Calculated properties

Ag in the symmetric tilt Σ3(112)/[1-10] GB of fcc Cu, substituting on the most open Cu site, one solute atom per 0.63 nm² by DFT (r2SCAN) (remark: this method missed its lab check) => solute segregation energy, referenced to a substitutional site in bulk Cu (negative values favour segregation) -0.25 eV